DFT results

According to AM05, MgTl<sub>2</sub>SiTe<sub>4</sub> in I-42m has a cell volume per atom of 31.0 Å³ per atom.

According to PBEsol, Ti<sub>3</sub>WRu<sub>4</sub> in Pmmm has a formation enthalpy of -0.48 eV/atom.

At the HSE06 level, Mg3ZrAg4 in P4/mmm shows a lowest optical-branch frequency at the BZ center (negative for an imaginary mode) of 51.71 cm^-1.

At the SG4 level, LaHfC in Pmmn shows an electronic DOS in a window of about ±0.2 eV centered on the Fermi energy of 0.870 states/eV per atom.

According to MS0, ordered MgSe<sub>0.4</sub>S<sub>0.2</sub>Te<sub>0.4</sub> in Cm has a reciprocal of the direction-averaged inverse hole effective mass of 0.641 m_e and a ΔE<sub>mix</sub> vs. Imm2 Mg<sub>5</sub>Se<sub>3</sub>Te<sub>2</sub> and Imm2 Mg<sub>5</sub>S<sub>3</sub>Te<sub>2</sub> of 1.703 meV atom⁻¹.

At the PBEsol level, ordered TiIn<sub>0.5</sub>Ga<sub>0.5</sub> in P4/mmm (constrained to the Ti<sub>2</sub>InAl lattice) shows a ρλ perpendicular to the c-axis of 8.542 10⁻¹⁶ Ω m² and a product of resistivity and electron mean free path along the c direction of 39.49 10⁻¹⁶ Ω m².

At the r²SCAN level, CaPdGa<sub>6</sub> in P4/mmm (remark: doubtful) shows a lowest optical-branch frequency at the BZ center (negative for an imaginary mode) of 48.66 cm^-1.

At the MS1 level, Zn<sub>2</sub>RhCu in P4mm shows an electronic DOS in a window of about ±0.2 eV centered on the Fermi energy of 0.363 states/eV per atom and a Fermi velocity averaged over the Fermi surface of 6.088 10⁵ m/s.

According to r²SCAN, wurtzite magnesium telluride (-3% uniaxial deformation along [11-20]) has a calculated band gap of 3.05 eV. Measurements on unstrained MgTe (β, wurtzite, P63mc) find a band gap of 3.49 eV (direct).

At the HSE06+D3(BJ) level, uzonite (tetraarsenic pentasulfide) (under 4 GPa) shows a calculated minimum direct band gap of 2.375 eV.

According to PBEsol+DMFT, LaPdNiZn in R3m has a largest screened d-shell local moment in the paramagnetic phase of 0.067 Bohr magnetons, a maximum instantaneous local moment of a d shell of 0.957 Bohr magnetons and an effective mass enhancement of 1.161.

At the WC level, ordered Sr<sub>0.5</sub>Ca<sub>0.5</sub>MoO<sub>4</sub> in I-4 shows a reciprocal of the direction-averaged inverse hole effective mass of 2.339 m_e.

At the HSE06 level, Cu<sub>2</sub>ZnSnS<sub>2</sub>Se<sub>2</sub> in C2 shows a formation enthalpy of -0.56 eV/atom.

At the HSE06 level, Nb<sub>6</sub>VZn in I4/mmm shows an electronic DOS in a window of about ±0.2 eV centered on the Fermi energy of 0.947 states/eV per atom.

At the PET-OMAD-S (machine-learned potential) level, Na3BiS4 in I-42m shows a formation enthalpy of -0.61 eV/atom.

At the r²SCAN+rVV10 level, CuFe<sub>2</sub>IO<sub>6</sub> in R3 (remark: doubtful) shows a reciprocal of the direction-averaged inverse hole effective mass of 6.879 m_e.

According to rSCAN, HfNbC2 in R-3m (+3% biaxial strain in the (11-20) plane, other dimensions held) has a Fermi velocity averaged over the Fermi surface of 6.173 10⁵ m/s.

According to HSE06+D3, alpha-magnesium chloride (sheared by +3.6% between the [1-100] and [11-20] axes) has a lowest optical-branch frequency at the BZ center (negative for an imaginary mode) of 152.3 cm^-1.

At the HSE06 level, ordered In<sub>0.8</sub>Ga<sub>0.2</sub>P<sub>0.8</sub>Sb<sub>0.2</sub> in Imm2 (under 4.5 GPa) shows a calculated band gap of 1.09 eV.

According to LDA, In<sub>2</sub>SnS in I-42d ((001) plane strained biaxially by +1.5%) has an E<sub>strain</sub> of 1.884 meV atom⁻¹ and an average of the two in-plane principal stresses (tension taken as positive) of 0.725 GPa.

At the PBEsol level, BeCd<sub>2</sub>Te<sub>3</sub> in P3m1 ((0001) plane strained biaxially by +1.2%) shows a lowest optical-branch frequency at the BZ center (negative for an imaginary mode) of 21.06 cm^-1.

According to HSE06, zinc germanate in Imma (constrained to the Zn<sub>2</sub>ZrO<sub>4</sub> lattice) has a calculated band gap of 2.61 eV. In experiments on unstrained Zn2GeO4 (willemite, R-3), the band gap is 4.6 eV.

At the HSE06 level, NbW<sub>2</sub>Pt<sub>3</sub> in P4/mmm (remark: doubtful: it includes the strain energy of another functional's geometry) shows a formation enthalpy of -0.37 eV/atom.

At the MACE-MPA-0 (machine-learned potential) level, AgPtCu in P4/nmm (constrained to the CoPtCu lattice) shows a lowest optical-branch frequency at the BZ center (negative for an imaginary mode) of 76.09 cm^-1.